{"compound": "GaAs", "space_group": "F-43m", "system": "Mg on Ga's site at the Ga core of the 30° Shockley partial, Burgers vector 1/6⟨112⟩, line along ⟨110⟩, glide plane (111), core structure: glide set, with its core atoms paired along the line, one defect per 16.0 Å of line", "method": "r²SCAN", "nearest-neighbor distance of Mg in bulk, q = -1 [Å]": 2.54, "Löwdin partial charge of Mg in the bulk for the -1 charge state [e]": 1.43}
{"compound": "GaN", "space_group": "P6₃mc, hexagonal", "system": "interstitial Mg atom at an edge-type threading dislocation (a-type), Burgers vector 1/3⟨11-20⟩, line along [0001], glide plane (1-100), core structure: 5/7 ring, one defect per 10.4 Å of line", "method": "r²SCAN", "nearest-neighbor distance of Mg in bulk, q = +2 [Å]": 2.04, "Löwdin partial charge of Mg in the bulk for the +2 charge state [e]": 1.74}
{"compound": "AlN", "space_group": "P6₃mc, hexagonal", "system": "substitutional Mg on the Al site at a pure-screw threading dislocation (b = c), b = [0001], line direction [0001], lowest-energy core found, one defect every 10.0 Å along the line", "method": "r²SCAN", "nearest-neighbor distance of Mg in bulk, q = -1 [Å]": 2.02, "Löwdin partial charge of Mg in the bulk for the -1 charge state [e]": 1.65}
{"compound": "isolated Mg atom dissolved in bond-switching-generated amorphous SiO₂ of standard density", "system": "charge state +1, averaged over the lowest-energy site in each cell", "method": "r²SCAN", "remark": "this method missed its lab check; the glass is a bond-switching model", "separation of the magnesium atom from its closest neighbor [Å]": 2.06}
{"compound": "an extra Mg atom in organosilicate glass (SiCOH) with one methyl group to three Si", "system": "charge 0, mean over cells' lowest sites", "method": "r²SCAN", "remark": "this method missed its lab check; the glass is a bond-switching model", "separation of the magnesium atom from its closest neighbor [Å]": 1.86}
{"compound": "Si", "space_group": "Fd-3m", "system": "interstitial Mg at the 90° Shockley partial, Burgers vector 1/6⟨112⟩, line along ⟨110⟩, glide plane (111), core structure: glide set, with the double-period reconstruction, one defect per 15.4 Å of line", "method": "r²SCAN", "nearest-neighbor distance of Mg in bulk, q = +2 [Å]": 2.5, "Löwdin partial charge of Mg in the bulk for the +2 charge state [e]": 1.61}
{"compound": "added Mg atom in a-SiN:H (H content 20 at.%)", "system": "charge state 0, averaged over the lowest-energy site in each cell", "method": "r²SCAN", "remark": "this method missed its lab check; the glass is a bond-switching model; the guest binds to a flaw of the glass in some cells", "separation of the magnesium atom from its closest neighbor [Å]": 1.97}
{"compound": "interstitial Mg atom in OSG (SiCOH) with two methyl groups per three Si atoms", "system": "charge state +1, averaged over the lowest-energy site in each cell", "method": "r²SCAN", "remark": "this method missed its lab check; the glass is a bond-switching model", "separation of the magnesium atom from its closest neighbor [Å]": 2.13}
{"compound": "Rh", "space_group": "Fm3̄m, cubic", "system": "substitutional Mg (Rh site) at the 1/2⟨110⟩ dislocation of edge character, b = 1/2⟨110⟩, line direction ⟨112⟩, slip plane (111), defect spacing of 9.3 Å along the line", "method": "GGA-PBEsol", "shortest bond length of Mg at the dislocation core [Å]": 2.6, "Löwdin Q(Mg), core site [e]": 1.15, "distance r from the core center, most stable site [Å]": 3.0, "excess Voronoi volume of its most stable site in the clean dislocation core [%]": 6.7}
{"compound": "an extra Mg atom in amorphous Al2SiO5", "system": "charge 0, mean over cells' lowest sites", "method": "r²SCAN", "remark": "this method missed its lab check; a learned potential made the glass", "separation of the magnesium atom from its closest neighbor [Å]": 2.00}
{"compound": "an extra Mg atom in amorphous MgAl2O4", "system": "charge +2, mean over cells' lowest sites", "method": "r²SCAN", "remark": "this method missed its lab check; a learned potential made the glass", "separation of the magnesium atom from its closest neighbor [Å]": 1.96}
{"compound": "single Mg impurity atom in glassy SiOₓ with x = 1.5", "system": "charge state 0, averaged over the lowest-energy site in each cell", "method": "r²SCAN", "remark": "this method missed its lab check; the glass is a bond-switching model", "separation of the magnesium atom from its closest neighbor [Å]": 1.90}